Calculated properties

Pt₃Rh₁₃ in #38 by DFT (r2SCAN) -> density of states at the Fermi level 1.32 per eV per atom
SrPdGa3 in Cmcm by DFT (r2SCAN) -> zz component of the Sr electric-field-gradient tensor in its principal axis system -1.68 ×10²¹ V/m², electric field gradient asymmetry η at the strontium nucleus 0.42, Sr quadrupolar coupling magnitude 12.4 MHz, highest zero-field quadrupole resonance frequency of the Sr nuclei 2.03 MHz
Rh₅Ti₃ in #55 by DFT (r2SCAN) -> R(450 nm) 58 %, R(550 nm) 56 %, R(633 nm) 56 %, R(650 nm) 56 %
Br₈Hg₂KRu in #2 by r2SCAN+rVV10 shifted to the HSE06 gap -> calculated E_onset − E_g 0.08 eV, E_onset (direct absorption, α = 10/μm) 3.32 eV, direct optical absorption coefficient α at λ = 589 nm 1.8 per μm, limiting efficiency of a 0.5-micrometre-thick solar cell based on the direct absorption spectrum 15.0 %
FePd6Sn in P4/mmm by DFT (r2SCAN) -> volume per atom 15.2 Å³/atom
Ag₂BInS₄ in #82 by GW (G₀W₀@r2SCAN) -> calculated bandgap energy 2.18 eV
AuCIrLa₂ in #123 by DFT (r2SCAN) -> hyperbolic window width 0.00 eV, interband ε_2 averaged over 800–2500 nm 21
BaMg2OsH8 in P42/mmc by DFT (r2SCAN) -> energy separation between the two highest valence bands 0.00 eV
CaN₆Sc₂Zr₃ in #12 by DFT (r2SCAN) -> Sc quadrupolar coupling magnitude 1.17 MHz, highest zero-field quadrupole resonance frequency of the Sc nuclei 0.227 MHz
IrKO₈V₂ in #12 by DFT (r2SCAN) -> zz component of the K electric-field-gradient tensor in its principal axis system -1.72 ×10²¹ V/m², electric field gradient asymmetry η at the potassium nucleus 0.39, K quadrupolar coupling magnitude 2.50 MHz, highest zero-field quadrupole resonance frequency of the K nuclei 1.28 MHz, zz component of the V electric-field-gradient tensor in its principal axis system 1.97 ×10²¹ V/m², electric field gradient asymmetry η at the vanadium nucleus 0.71
BrF₆Na in #12 by r2SCAN+rVV10 -> distance between the nearest bromine and fluorine atoms 1.87 Å, distance between the nearest sodium and fluorine atoms 2.24 Å
InLaPt₂ in #38 by DFT (r2SCAN) -> ε_2^inter(3 eV) 16, ε_2^inter(5 eV) 8.2